K3NbO2SeS (space group Cmc21, #36) / r²SCAN / formation enthalpy -1.94 eV atom⁻¹